Simulation summary

At the a dielectric-dependent hybrid+SOC level, the interface of BaTiO3 with SrSnO3, (001) orientation, at the in-plane lattice constant of BaTiO3 (remark: this method failed a lab check: barrier for electrons) shows a conduction band offset (SrSnO3 relative to BaTiO3) of 0.338 eV.